Computed values

Cs2KNpO4 (space group #10) / r2SCAN shifted to the HSE06 gap / static refractive index n(0) 1.88 / optical permittivity ε_opt 3.53 / index of refraction n for 589 nm light 1.94 / double refraction at long wavelengths 0.136 / optical anisotropy Δn (589 nm) 0.213 / Abbe number V_d 13
Sc2IrZn (space group P4/mmm) / r²SCAN / Drude plasma energy ħΩ_p 4.49 eV / root-mean-square Fermi velocity 5.01 ×10⁵ m/s / resistivity–mean free path product (ρλ) 12.8 ×10⁻¹⁶ Ω m² / minimum plasma frequency 4.10 eV / maximum plasma energy ħω_p 4.68 eV / best-axis ρλ 11.7 ×10⁻¹⁶ Ω m²
copper manganite (CuMn2O4) (space group #74) / HSE06 / computed smallest direct gap 1.97 eV
Y2Rh3CuGe4 (space group P-4m2) / r²SCAN / worst-axis ρ_0λ 24.3 ×10⁻¹⁶ Ω m²
LaRuSn3 (space group #107) / r²SCAN / magnitude of the Ru quadrupole coupling constant 12.7 MHz / highest nuclear quadrupole resonance frequency of ruthenium 3.81 MHz
CrMnNi2 (space group #139) / r²SCAN / free-carrier plasma energy without interband screening 2.81 eV / lowest unscreened intraband plasma energy over electric-field directions 1.66 eV / ħω of the lowest plasmon 12.49 eV / solar absorptance of an opaque sample 38 % / daylight transmittance of a 10 nm film 9 % / hyperbolic bandwidth 0.00 eV
Cl2FKSn (space group #11) / r2SCAN+rVV10 / hole effective mass along b 1.0 m₀ / hole effective mass at 6° from [10−1] 3.5 m₀ / hole effective mass at 10° from [101] 6.1 m₀
Ba2ScTaSe6 (space group R-3m) / r2SCAN+rVV10 / interband part of Im ε(ω) at a photon energy of 0.5 eV 1.1 / interband part of Im ε(ω) at a photon energy of 0.75 eV 2.9 / interband part of Im ε(ω) at a photon energy of 1 eV 5.8 / interband part of Im ε(ω) at a photon energy of 1.25 eV 9.8 / interband part of Im ε(ω) at a photon energy of 1.5 eV 13 / interband part of Im ε(ω) at a photon energy of 2 eV 8.6
C2SnTeTi4 (space group #187) / r²SCAN / cell volume per atom 15.0 A^3/atom
O7P2Pu (space group #205) / r²SCAN / energy above hull (E_hull) 12 meV per atom / crystal binding energy relative to isolated atoms 5.72 eV atom⁻¹ / ρ_calc 4.07 g/cm³ / SOC-corrected formation energy -2.744 eV atom⁻¹ [expt.: density = 4.37 g/cm³ (cubic)]
SrTc2F11 (space group I4/mcm) / r²SCAN / technetium 4d occupation number per atom 4.4 / normalized first moment of the occupied Tc 4d projected density of states about the VBM -3.98 eV / fluorine 2p occupation number per atom 5.5 / normalized first moment of the occupied F 2p projected density of states about the VBM -4.17 eV
AuCl6Fr2Tl (space group #225) / r2SCAN+rVV10 / highest nuclear quadrupole resonance frequency of chlorine 19.0 MHz
Hf3PdZn2 (space group #99) / r²SCAN / wavelength at the reflectance minimum 550 nm / reflectivity at the bottom of the spectral dip 50 %
HfMgNa2Se4 (space group #10) / r²SCAN / hafnium 5d occupation number per atom 2.6 / selenium 4p occupation number per atom 5.0 / normalized first moment of the occupied Se 4p projected density of states about the VBM -2.09 eV
Ba2AuTe2F2 (space group P-4m2) / r2SCAN+rVV10 / elastic tensor component C11 89.1 GPa / elastic tensor component C12 37.9 GPa / elastic tensor component C13 42.4 GPa / elastic tensor component C33 48.7 GPa / elastic tensor component C44 28.7 GPa / elastic tensor component C66 24.6 GPa
H2Li2Pt (space group #71) / r²SCAN / elastic tensor component C11 94.5 GPa / elastic tensor component C12 53.5 GPa / elastic tensor component C13 14.5 GPa / elastic tensor component C22 71.7 GPa / elastic tensor component C23 20.6 GPa / elastic tensor component C33 112 GPa